Calculated properties

* YGe2Si (space group Cmcm): r2SCAN+rVV10 shear modulus 63 GPa, Young's modulus 152 GPa
* lutetium copper tantalum oxide LuCu6Ta7O22 (space group #5), temperature: 300: DFT (r2SCAN) lattice thermal conductivity in its best direction at 300 K by the Boltzmann equation in r2SCAN 2.21 W/(m K), mean lattice thermal conductivity with one isotope of each element at 300 K by the Boltzmann equation in r2SCAN 2.02 W/(m K), share of the heat-carrying phonons' scattering that is by four-phonon collisions at 300 K by the Boltzmann equation in r2SCAN 15.4 %, free path beyond which half of the heat is carried at 300 K by the Boltzmann equation in r2SCAN 3.8 nm, lattice thermal conductivity along a at 300 K by the Boltzmann equation in r2SCAN 2.17 W/(m K), lattice thermal conductivity along b at 300 K by the Boltzmann equation in r2SCAN 1.92 W/(m K)